First-principles data

NiRh4Ir2Pt2 (space group C2/m, #12)
functional: r²SCAN
electric field gradient (EFG) V_zz at nickel nuclei: -0.86 ×10²¹ V/m²
EFG asymmetry (Ni): 0.23
Ni quadrupolar coupling magnitude: 3.36 MHz
highest nuclear quadrupole resonance frequency of nickel: 1.69 MHz